r²SCAN gives Nd₂SrB₁₅H₂ in I4/mmm a mass per unit volume of 4.43 g/cc, an E_hull (compound itself excluded from the hull) of 37 meV atom⁻¹ and an electronic density of states at the Fermi level N(EF) of 0.09 per eV per atom.
r2SCAN+rVV10 predicts that MoBi₂Te₂ in R-3m has a shear modulus G of 16 GPa and a Young's modulus of 43 GPa.